formula  functional  remark  result
fcc Cu(111)/rhombohedral LiTaO3(11-20) interface  r2SCAN+rVV10  this method failed a lab check: work of separation  work of separation 0.960 J/m²
Fm-3m MgS(100) on Fd-3m La2Hf2O7(110)  r2SCAN+rVV10  -  work of separation 0.944 J/m²; shortest distance across 2.01 Å; interface dipole 1.28 eV
bilayer FeTe  r2SCAN+rVV10  this method failed a lab check: work of separation  work of separation 0.348 J/m²
Ni(001)/Pb-terminated tetragonal perovskite-type PbTiO3(100)  r2SCAN+rVV10  this method failed a lab check: a work of adhesion's change between two substrates  work of separation 1.26 J/m²; work of adhesion (at most twice the metal's surface energy) 1.26 J/m²; contact angle 125 degrees
hexagonal Hf(0001)/cubic YMg(110) interface, fit 2  r2SCAN+rVV10  -  work of separation 2.75 J/m²; shortest distance across 2.97 Å; contact potential 0.933 eV
D0a Cu3Al(100)/cubic AlSb(111)A interface, fit 2  r2SCAN+rVV10  this method failed a lab check: work of separation  work of separation 1.34 J/m²
Rh(111)/rock salt-type NbN(001)  r2SCAN+rVV10  -  work of separation 3.61 J/m²; work of adhesion (at most twice the metal's surface energy) 3.61 J/m²; contact angle 69.3 degrees; spacing 2.15 Å
trigonal SnSe2(0001)/hexagonal InGaO3(0001) interface  r2SCAN+rVV10  -  work of separation 0.251 J/m²; shortest distance across 3.17 Å; interface dipole -0.224 eV
hexagonal NbSe2(0001)/orthorhombic NbB(001) interface  r2SCAN+rVV10  -  work of separation 1.86 J/m²; shortest distance across 2.60 Å; contact potential 2.39 eV
cubic CaF2(111)/tetragonal Bi2O2Se(101) interface  r2SCAN+rVV10  -  work of separation 0.249 J/m²; shortest distance across 2.71 Å; interface dipole -0.120 eV
face-centered cubic Pt(111)/hexagonal Co(0001) interface, fit 3  r2SCAN+rVV10  -  work of separation 4.58 J/m²; shortest distance across 2.42 Å; contact potential 0.759 eV
rhombohedral LiPb(01-12)/trigonal Cs2PtC2(11-20) interface  r2SCAN+rVV10  this method failed a lab check: work of separation  work of separation 0.643 J/m²
cubic KMgF3(100)/tetragonal LaCuOSe(102) interface  r2SCAN+rVV10  -  work of separation 0.910 J/m²; shortest distance across 2.01 Å; interface dipole -0.161 eV
tetragonal AuI(001)/orthorhombic MgB4(001) interface  r2SCAN+rVV10  -  work of separation 0.718 J/m²; shortest distance across 2.33 Å; interface dipole 0.807 eV
Fm-3m Au(110) on P63mc CdS(10-10)  r2SCAN+rVV10  this method failed a lab check: work of separation  work of separation 1.08 J/m²
cubic TiN(100)/hexagonal Hf(10-11) interface  r2SCAN+rVV10  -  work of separation 3.50 J/m²; shortest distance across 2.15 Å; contact potential -1.16 eV
hexagonal MoC(11-20)/tetragonal TaO2(100) interface  r2SCAN+rVV10  -  work of separation 5.06 J/m²; shortest distance across 2.14 Å; contact potential -0.0526 eV
monoclinic Ba2Bi2O5(10-1)/hexagonal BN(0001) interface  r2SCAN+rVV10  -  work of separation 0.305 J/m²; shortest distance across 3.03 Å; interface dipole -0.217 eV
cubic ZrO2(110)/triclinic HfZrO4(001) [baddeleyite (001)] interface  r2SCAN+rVV10  -  work of separation 2.03 J/m²; shortest distance across 1.94 Å; interface dipole -1.34 eV
Fd-3m ZnGa2O4(110) on Fm-3m Rb2Se(110), fit 2  r2SCAN+rVV10  -  work of separation 1.06 J/m²; shortest distance across 2.39 Å; interface dipole 1.75 eV
I4/mmm NbPd3(001) on Fm-3m NaCl(100)  r2SCAN+rVV10  this method failed a lab check: work of separation  work of separation 1.19 J/m²
cubic YZn(110)/cubic BeS(110) interface  r2SCAN+rVV10  this method failed a lab check: work of separation  work of separation 1.44 J/m²
cubic HfRu(110)/orthorhombic MoO3(100) interface  r2SCAN+rVV10  this method failed a lab check: work of separation  work of separation 2.96 J/m²
cubic TaIr3(111)/hexagonal AlN(11-20) interface  r2SCAN+rVV10  this method failed a lab check: work of separation  work of separation 2.94 J/m²